DFT results

DFT-PBEsol gives wurtzite GaN with Be on 4.17% of the cation sites and Si on 4.17% of the cation sites (stress-free, one quasi-random Ga44Be2Si2N48 cell) (remark: the same calculation in r2SCAN+rVV10 missed its lab check) an optical permittivity perpendicular to c of 5.73 and an optical permittivity along c of 5.92. r2SCAN+rVV10 predicts that Sc-doped wurtzite Zn0.67Mg0.33O with Sc on 12.5% of cation sites and charge-compensating vacancies on 6.25% of cation sites (fully relaxed Zn23Mg16Sc6O48 supercell, one special quasi-random structure) (remark: this method missed its lab check) has an optical permittivity perpendicular to c of 3.53 and an optical permittivity along c of 3.59. DFT (LDA) predicts that wurtzite ZnO with Ga on 12.5% of the cation sites and compensating vacancies on 6.25% of the cation sites (stress-free, one quasi-random Zn39Ga6O48 cell) (remark: the same calculation in r2SCAN+rVV10 missed its lab check) has an optical permittivity perpendicular to c of 4.65 and an optical permittivity along c of 4.72. DFT-PBEsol predicts that wurtzite Zn0.67Mg0.33O with Se on 4.17% of the anion sites (stress-free, one quasi-random Zn32Mg16O46Se2 cell) (remark: the same calculation in r2SCAN+rVV10 missed its lab check) has an optical permittivity perpendicular to c of 4.32 and an optical permittivity along c of 4.43. DFT (LDA) predicts that wurtzite GaN with Mg on 12.5% of the cation sites and W on 4.17% of the cation sites (stress-free, one quasi-random Ga40Mg6W2N48 cell) (remark: the same calculation in r2SCAN+rVV10 missed its lab check) has an optical permittivity perpendicular to c of 5.95 and an optical permittivity along c of 6.28.